According to SCAN, the (010) facet of orthorhombic HgCd2STe2 in No. 44 (film thickness 8.9 Å) has an ionization potential of 5.35 eV.
According to revPBE+D3(BJ), a neutral C vacancy (site 1 of 2) in 4H-SiC in P63mc (32-atom cell) has a theoretical widest gap near the Fermi level of 0.843 eV and a theoretical gap between filled and empty levels of 0.028 eV. When undoped SiC (4H, P63mc) is measured, the band gap is 3.3 eV (approximate).
According to WC, a neutral C-site vacancy (V_C) in rhombohedral Ti2CN in No. 166 (28 atoms/cell) has a density of states within about 0.4 eV of the Fermi level of 0.325 states/eV per atom.
According to PBE, W replacing Ta (W_Ta) in tetragonal Nb3TaCN3 in No. 99 (site fraction 1/4) has a density of states within about 0.4 eV of the Fermi level of 0.408 states/eV per atom.
At the PBEsol level, Sc replacing Zr (Sc_Zr) in cubic cobalt zirconium hexafluoride (site fraction 1/4) shows a substitution energy of 0.47 eV.
According to PET-OMat-S (machine-learned potential), the (010) facet of monoclinic BaSeS in No. 9 (film thickness 9.9 Å) has a surface energy of 0.48 J/m².
At the PBE level, the (001) facet of open-framework elemental silicon (Si24) in No. 63 (19.1-Å-thick slab passivated with hydrogen) shows an electron affinity of 3.87 eV.
According to PBEsol, a (110)-oriented film of W (wolfram) (thickness t ≈ 13 Å) has a lattice constant a of 3.155 Å, a lattice constant b of 4.461 Å, a mean distance to the nearest neighbour of 2.688 Å and a height between the outermost atoms of 11.01 Å.
According to LDA, the (11-20) facet of rhombohedral sodium niobium oxide in No. 161 (film thickness 11.0 Å) (remark: doubtful: it includes the strain energy of another functional's geometry) has a surface energy of 1.20 J/m².
At the AM05 level, the (001) facet of B20 manganese silicide (film thickness 6.7 Å) shows a net moment of 0.84 μB per atom.
According to PBEsol, a neutral O-site vacancy (V_O) in diaboleite (H4Pb2CuO4Cl2) (26 atoms/cell) (remark: doubtful) has a net spin moment of the cell of 2 μB and a largest spin moment on one atom of 0.601 μB.
At the LDA level, the (100) facet of orthorhombic TiSi (titanium monosilicide) in No. 65 (film thickness 9.0 Å) shows a density of states within about 0.2 eV of the Fermi level of 0.774 states/eV per atom.
At the r2SCAN level, a neutral Ni-on-Pd antisite (site 3 of 3) in Rb4Pd3Ni3S8 in C2 (36-atom cell) shows a theoretical widest gap near the Fermi level of 1.150 eV and a theoretical gap between filled and empty levels of 1.150 eV.
According to r2SCAN, the (100) facet of tetragonal Al2InSb3 in No. 119 (film thickness 4.4 Å) has a mean distance to the nearest neighbour of 2.654 Å, a distance between the film's outermost nuclei of 3.326 Å and a shortest distance between two atoms of 2.614 Å.
At the LDA level, the (100) facet of tetragonal Be2CaGe2 in No. 129 (film thickness 3.9 Å) shows a mean distance to the nearest neighbour of 2.353 Å, a distance between the film's outermost nuclei of 2.269 Å and a shortest distance between two atoms of 2.187 Å.
At the WC level, the (101) surface of MnFe in P4/mmm (5.9 Å film) (remark: doubtful: it includes the strain energy of another functional's geometry) shows a surface energy of 3.15 J/m².
At the CHGNet 0.3.0 (machine-learned potential) level, the (110) facet of B3 aluminium phosphide (film thickness 9.7 Å) shows a surface energy of 0.53 J/m².
According to LDA, a neutral Se-site vacancy (V_Se) in a sheet of CdSbSe3 (30 atoms/cell) (remark: doubtful) has an ionization potential of 5.64 eV.
According to optB88-vdW, monoclinic Sc2Bi2S3Te3 in No. 8 has an energy of formation of -1.03 eV per atom.
At the PBE level, the (110) facet of monoclinic Mo6C5 in No. 12 (film thickness 4.4 Å) shows a work function of 3.95 eV.
According to PBEsol, neutral H at an interstitial site (H_i) in B20 ruthenium monosilicide (32 atoms/cell) has a largest shift of a host atom of 0.101 Å.
At the rev-vdW-DF2+U level, a neutral Rb-site vacancy (V_Rb) in hexagonal perovskite rubidium nickel trichloride (30 atoms/cell) shows a net spin moment of the cell of 11 μB and a largest spin moment on one atom of 1.662 μB.
According to HSE06@PBE, the (11-20) facet of rhombohedral Ca2SeTe in No. 160 (film thickness 7.1 Å) has an electron affinity of 2.36 eV.
According to PBEsol, the (010) surface of WMoSi4 in Cmmm (11.7 Å film) has a surface energy of 2.72 J/m².